The (03-1) face of In3CdAsTe4 (space group P1) was studied in r2SCAN, where its surface energy σ equals 0.39 J/m^2.
Within PBEsol, the (10-11) face of V4SiN3 (space group P63/mmc) is found to have a surface energy σ of 1.67 J/m^2.
The (001) face of SnHgCu2SeS3 (space group Cm) was studied in r2SCAN, where its surface energy σ equals 0.32 J/m^2.
Within r2SCAN, the (001) face of Hf2Y2N3 (space group C2/m) is found to have a surface energy σ of 1.80 J/m^2.
The (11-20) face of Zn4TeS3 (space group R3m) was studied in r2SCAN+rVV10, where its surface energy σ equals 0.45 J/m^2.
Within r2SCAN, the (221) surface of YWN2 (space group P-1) (remark: perhaps lowered by a distortion) is found to have a surface energy σ of 1.25 J/m^2.
The (11-26) face of AlFe5Mn2 (space group R-3m) was studied in r2SCAN, where its surface energy σ equals 2.12 J/m^2.
The (010) face of Al2GaP3 (space group Imm2) was studied in r2SCAN, where its surface energy σ equals 0.96 J/m^2.
Within r2SCAN, the (010) face of AlCdAsSe (space group Pca21) is found to have a surface energy σ of 0.30 J/m^2.
Within r2SCAN, the (10-15) face of WHgN2 (space group P63/mmc) (remark: perhaps lowered by a distortion) is found to have a surface energy σ of 0.30 J/m^2.
Within r2SCAN, the (10-14) face of ilmenite-type TiCoO3 is found to have a surface energy σ of 0.98 J/m^2.
The (011) surface of Zn3(AsO4)2 (space group P21/c) was studied in r2SCAN, where its surface energy σ equals 0.50 J/m^2.